Computed values

Q: What does r2SCAN ΔSCF on r2SCAN+rVV10 geometries give for a Si atom (in C6H18N3Si; bonded to H and 3 N, and to N of the surface) of reacted SiH(NMe2)3 (split into C6H18N3Si (on N and Si) and H (on N)) on bare β-Si3N4(0001) (coverage 0.67 per nm²) (remark: not checked against measurements; the surface is metastable, as it has a lower form; other products may be lower)?
A: The Si 2p3/2 binding energy shift referenced to Si bonded to H and 3 N in gaseous SiH(NMe2)3 is 1.25 eV, the initial-state part of the Si 2p3/2 shift (relative to Si bonded to H and 3 N in gaseous SiH(NMe2)3) is 2.66 eV and the final-state (screening) part of the Si 2p3/2 shift (relative to Si bonded to H and 3 N in gaseous SiH(NMe2)3) is -1.41 eV.

Task: estimate the PBEsol ΔSCF on r2SCAN+rVV10 geometries result for a Si atom (in Cl5Si2; bonded to 3 Cl and Si) of the adsorbed product of the step O-H* + Si2Cl6 → O-Si(SiCl3)Cl2* + HCl (SiCl3 = trichlorosilyl) on OH-covered β-Ga2O3(010) (terminal hydroxyl density 5.8 nm⁻², bridging hydroxyl density 5.8 nm⁻²) (coverage 0.73 per nm²) (remark: not checked against measurements; the product may have lower forms).
Answer: Si 2p3/2 core-level shift (CLS) from the line of Si with bonds to 3 Cl and to Si in gas-phase Si2Cl6 -1.58 eV

Task: estimate the r2SCAN ΔSCF on r2SCAN+rVV10 geometries result for a Si atom (bonded to 3 Cl, and to Cu of the surface) of intact adsorbed SiCl3 on clean Cu(111) (coverage 1.14 per nm²) (remark: not checked against measurements).
Answer: XPS chemical shift of Si 2p3/2 vs. Si bonded to 4 H in SiH4(g) (adsorbate-free surface work function added) -0.70 eV, initial-state Si 2p3/2 binding energy shift (vs. Si bound to 4 H in gaseous SiH4, work function of the adsorbate-free surface added) 2.82 eV and final-state (FS) term of the Si 2p3/2 CLS (ref. Si bound to 4 H in SiH4 gas, adsorbate-free surface WF added) -3.52 eV

Task: estimate the r2SCAN ΔSCF on r2SCAN+rVV10 geometries result for a Si atom (in Cl3Si; bonded to 3 Cl, and to C of the surface) of reacted SiCl4 (split into Cl3Si (on C and Si) and Cl (on Si)) on bare 4H-SiC(11-20) (coverage 0.93 per nm²) (remark: not checked against measurements; other products may be lower; less sure, as electrons probably drifted into a level that the hole pulls down).
Answer: shift in Si 2p3/2 core ionisation energy relative to silicon attached to 4 Cl in SiCl4 gas -1.55 eV and screening term in ΔE_B(Si 2p3/2) relative to Si bound to 4 Cl in SiCl4(g) -1.83 eV

Q: What does r2SCAN ΔSCF on r2SCAN+rVV10 geometries give for a Si atom (in H8NSi3; bonded to 3 H and N) of reacted trisilylamine (split into H8NSi3 (on Cu and O) and H (on Cu)) on clean Cu2O(111) (coverage 0.81 per nm²) (remark: not checked against measurements; another termination may be more stable; the surface is metastable, as it has a lower form; other products may be lower)?
A: The Si 2p3/2 binding energy shift relative to Si bonded to 3 H and N in gas-phase SiH3(NSi2H6) is -0.78 eV, the Si 2p3/2 initial-state shift with respect to Si bound to 3 H and N in the gas-phase SiH3(NSi2H6) molecule is 1.22 eV and the final-state relaxation contribution to the Si 2p3/2 BE shift with respect to the Si atom bonded to 3 H and N in the gas-phase SiH3(NSi2H6) molecule is -2.00 eV.

Q: What does RPBE ΔSCF on r2SCAN+rVV10 geometries give for a Si atom (in Cl2Si; bonded to 2 Cl, and to 3 Pt of the surface) of reacted Si2Cl6 (split into Cl3Si (on Pt), Cl2Si (on Pt) and Cl (on Pt)) on bare Pt(111) (coverage 0.94 per nm²) (remark: not checked against measurements; other products may be lower)?
A: The vacuum-referenced Si 2p3/2 binding-energy shift (work function of the adsorbate-free surface added) vs. gas-phase Si2Cl6 (Si bonded to 3 Cl and Si) is -2.73 eV.

Q: What does r2SCAN ΔSCF on r2SCAN+rVV10 geometries give for a Si atom (bonded to O and 3 C) of intact adsorbed SiMe3(OH) on (2×2) phase of fcc-site O on Ir(111) at 1/4 ML coverage (coverage 0.98 per nm²) (remark: not checked against measurements)?
A: The core-level Si 2p3/2 binding-energy shift (relative to Si bonded to O and 3 C in gaseous SiMe3(OH), after adding the adsorbate-free surface's work function) is 0.03 eV, the initial-state part of the Si 2p3/2 shift (relative to Si bonded to O and 3 C in gaseous SiMe3(OH), after adding the adsorbate-free surface's work function) is 1.60 eV and the final-state (screening) part of the Si 2p3/2 shift (relative to Si bonded to O and 3 C in gaseous SiMe3(OH), after adding the adsorbate-free surface's work function) is -1.57 eV.

Task: estimate the r2SCAN ΔSCF on r2SCAN+rVV10 geometries result for a Si atom (in a molecule with no bond to the surface; bonded to N and 3 C) of intact adsorbed SiMe3(NEt2) on hydroxylated α-Al2O3(0001), with 15.3 bridging OH per nm² (coverage 0.73 per nm²) (remark: not checked against measurements).
Answer: core-level Si 2p3/2 binding-energy shift (relative to Si bonded to N and 3 C in gaseous SiMe3(NEt2)) -0.61 eV, initial-state part of the Si 2p3/2 shift (relative to Si bonded to N and 3 C in gaseous SiMe3(NEt2)) 0.16 eV and final-state (screening) part of the Si 2p3/2 shift (relative to Si bonded to N and 3 C in gaseous SiMe3(NEt2)) -0.77 eV

Task: estimate the HSE06 ΔSCF on r2SCAN+rVV10 geometries result for a Si atom (in C3H9Si; bonded to 3 C, and to O of the surface) of the adsorbed product of the step SiMe3(NMe2) → SiMe3* + NMe2* on clean (0001) surface of α-quartz SiO2, reconstructed into siloxane bridges (coverage 0.70 per nm²) (remark: not checked against measurements; the product may have lower forms).
Answer: Si 2p3/2 XPS chemical shift vs. Si bonded to N and 3 C in gas-phase DMATMS 0.61 eV

Q: What does PBEsol ΔSCF on r2SCAN+rVV10 geometries give for a Si atom (in C4H12NSi; bonded to 2 H and N, and to Ge of the surface) of the adsorbed product of the step Ge-H* + SiH2(NEt2)2 → Ge-SiH2(NEt2)* + HNEt2 on hydrogen-passivated Ge(100)-2×1 surface with a single H on every dimer atom (coverage 0.78 per nm²) (remark: not checked against measurements; the product may have lower forms)?
A: The shift in Si 2p3/2 binding energy from Si bonded to 2 H and 2 N in gas-phase SiH2(NEt2)2 is -1.15 eV.

Task: estimate the r2SCAN ΔSCF on r2SCAN+rVV10 geometries result for a Si atom (bonded to 2 H and 2 N) of intact adsorbed SiH2(NHtBu)2 on fluorinated m-HfO2(-111) at a coverage of 18.3 F atoms nm⁻² (coverage 0.76 per nm²) (remark: not checked against measurements; the surface is metastable, as it has a lower form; a bond of the surface opens).
Answer: core-level Si 2p3/2 binding-energy shift (relative to Si bonded to 2 H and 2 N in gaseous SiH2(NHtBu)2) 0.60 eV, initial-state part of the Si 2p3/2 shift (relative to Si bonded to 2 H and 2 N in gaseous SiH2(NHtBu)2) 1.71 eV and final-state (screening) part of the Si 2p3/2 shift (relative to Si bonded to 2 H and 2 N in gaseous SiH2(NHtBu)2) -1.11 eV

Q: What does RPBE ΔSCF on r2SCAN+rVV10 geometries give for a Si atom (in H2Si2; bonded to H and Si, and to 4 Ta of the surface; one of 2 alike) of reacted Si2H6 (split into H2Si2 (on Ta) and 4 × H (on Ta)) on clean Ta(110) (coverage 0.81 per nm²) (remark: not checked against measurements; other products may be lower)?
A: The vacuum-referenced Si 2p3/2 binding-energy shift (work function of the adsorbate-free surface added) vs. gas-phase Si2H6 (Si bonded to 3 H and Si) is -3.11 eV.

Q: What does r2SCAN ΔSCF on r2SCAN+rVV10 geometries give for a Si atom (in SiH4, which has no bond to the surface; bonded to 4 H) of reacted Si2H6 (split into H4Si (with no bond to the surface) and FH2Si (with F from the slab, on Si)) on fluorine-passivated Si(100)-2×1 surface with a single F on every dimer atom (coverage 0.85 per nm²) (remark: not checked against measurements; other products may be lower)?
A: The Si 2p3/2 core-level shift (CLS) from the line of Si with bonds to 3 H and to Si in gas-phase Si2H6 is -0.05 eV, the initial-state contribution to the Si 2p3/2 core-level shift relative to Si bonded to 3 H and Si in gas-phase Si2H6 is 0.87 eV and the core-hole screening contribution to the Si 2p3/2 binding energy shift with respect to Si bound to 3 H and another Si in gaseous Si2H6 is -0.92 eV.

Q: What does PBEsol ΔSCF on r2SCAN+rVV10 geometries give for a Si atom (bonded to 3 Cl and Si; one of 2 alike) of intact adsorbed Si2Cl6 on bare TiO2 anatase (101) surface (coverage 0.86 per nm²) (remark: not checked against measurements; at best metastable, as a reacted form is lower)?
A: The Si 2p3/2 core-level shift (CLS) from the line of Si with bonds to 3 Cl and to Si in gas-phase Si2Cl6 is -0.48 eV.

Q: What does PBEsol ΔSCF on r2SCAN+rVV10 geometries give for a Si atom (in C3H9Si; bonded to 3 C, and to F of the surface) of reacted SiMe3Cl (split into C3H9FSi (with F from the slab, with no bond to the surface) and Cl (on In)) on fluorinated bixbyite In2O3(111) at a bridging F coverage of 3.4 nm⁻² (coverage 0.56 per nm²) (remark: not checked against measurements; other products may be lower)?
A: The Si 2p3/2 BE shift referenced to Si attached to 3 C and one Cl in chlorotrimethylsilane vapor is 0.18 eV.

Task: estimate the PBEsol ΔSCF on r2SCAN+rVV10 geometries result for a Si atom (bonded to 3 O and C) of intact adsorbed Si(nPr)(OMe)3 on bare Mo(110) (coverage 0.65 per nm²) (remark: not checked against measurements; at best metastable, as a reacted form is lower).
Answer: core-level Si 2p3/2 binding-energy shift (relative to Si bonded to 3 O and C in gaseous Si(nPr)(OMe)3, after adding the adsorbate-free surface's work function) 0.75 eV